In3P2As (P3m1), (11-20) slab, 6.4 Å thick film; PBE; surface energy: 0.57 J m⁻²
orthorhombic PdSi, (010) slab, 5.2 Å thick film; PBEsol (remark: doubtful: it includes the strain energy of another functional's geometry); surface energy: 1.46 J m⁻²
FeMnLaGe2 (I-4m2), (100) slab, 4.1 Å thick film; PBE; surface energy: 1.36 J m⁻²
Al2NiCo (P4/mmm), (110) slab, 6.0 Å thick film; PBEsol; surface energy: 2.08 J m⁻²